{"compound": "Sr₂AsBr", "space_group": "R-3m", "method": "r2SCAN", "net magnetic moment μ [μB per atom]": 0.00}
{"compound": "AlWO4", "space_group": "C2/m", "method": "r2SCAN", "net magnetic moment μ [μB per atom]": 0.00}
{"compound": "Sn2(BO3)Cl", "space_group": "P321", "method": "r2SCAN+rVV10", "net magnetic moment μ [μB per atom]": 0.00}
{"compound": "W₂ThO₈", "space_group": "P-3m1", "method": "r2SCAN", "net magnetic moment μ [μB per atom]": 0.00}